DFT results

- Nb$_{3}$C$_{2}$ (P4/mbm): GGA-PBEsol D(E) averaged from about 0.4 eV below to about 0.4 eV above E$_{F}$ 0.446 states/eV per atom, Hill shear modulus 154.1 GPa, Hill Young's modulus E$_{H}$ 390.2 GPa, elastic stiffness coefficient c$_{11}$ 487.8 GPa, elastic stiffness coefficient c$_{12}$ 185.0 GPa, elastic stiffness coefficient c$_{13}$ 174.0 GPa
- orthorhombic ruthenium diboride, Al atom occupying a B lattice site, 1 of 16 replaced: HISS D(E) averaged from about 0.4 eV below to about 0.4 eV above E$_{F}$ 0.132 states/eV per atom
- PtTe (R$\bar{3}$m): mBEEF D(E) averaged from about 0.4 eV below to about 0.4 eV above E$_{F}$ 0.435 states/eV per atom
- potassium trifluorocuprate(II) (Pm$\bar{3}$m), Li atom occupying a Cu lattice site, 1 of 7 replaced: r²SCAN D(E) averaged from about 0.4 eV below to about 0.4 eV above E$_{F}$ 0.317 states/eV per atom
- Zr$_{3}$Co$_{2}$Ga$_{4}$ (P$\bar{6}$), Mn atom occupying a Co lattice site (next to 3 Ga and 6 Zr), 1 of 6 replaced: r²SCAN D(E) averaged from about 0.4 eV below to about 0.4 eV above E$_{F}$ 0.426 states/eV per atom
- Ni2In-type MnCoGe, Fe atom occupying a Mn lattice site, 25% Fe doping: r²SCAN D(E) averaged from about 0.4 eV below to about 0.4 eV above E$_{F}$ 0.511 states/eV per atom, near-E$_{F}$ spin polarization -21.16 %, total spin moment m$_{s}$ of the cell 16.48 μ_B, largest single-site spin moment (m$_{max}$) 3.654 μ_B
- C15 TiCo2 (Fd-3m), As substituting for Ti, 1 in 8: GGA-PBEsol D(E) averaged from about 0.4 eV below to about 0.4 eV above E$_{F}$ 1.397 states/eV per atom, near-E$_{F}$ spin polarization -10.41 %, total spin moment m$_{s}$ of the cell 3.317 μ_B, largest single-site spin moment (m$_{max}$) 0.312 μ_B
- SrPdRuGe$_{2}$ (I$\bar{4}$m2): HSE D(E) averaged from about 0.4 eV below to about 0.4 eV above E$_{F}$ 0.264 states/eV per atom
- Nb$_{3}$Au$_{2}$ (I4/mmm), Ti atom occupying a Nb lattice site (next to 2 Au and 12 Nb), 1 of 15 replaced: MS2 D(E) averaged from about 0.4 eV below to about 0.4 eV above E$_{F}$ 0.689 states/eV per atom
- Pd$_{3}$InAs (P1), neutral missing In atom (site 1 of 2), 30 atoms per supercell: AM05 D(E) averaged from about 0.4 eV below to about 0.4 eV above E$_{F}$ 0.426 states/eV per atom
- Pt$_{6}$Ni$_{5}$Al (C2/m), Ir atom occupying a Pt lattice site (next to 1 Al, 7 Ni and 4 Pt), 8.33% Ir doping: HSE D(E) averaged from about 0.4 eV below to about 0.4 eV above E$_{F}$ 0.255 states/eV per atom, near-E$_{F}$ spin polarization -22.37 %, total spin moment m$_{s}$ of the cell 15.85 μ_B, largest single-site spin moment (m$_{max}$) 1.440 μ_B
- AuCu2I2Br2 (Cmm2): GFN1-xTB (tight binding) D(E) averaged from about 0.4 eV below to about 0.4 eV above E$_{F}$ 2.108 states/eV per atom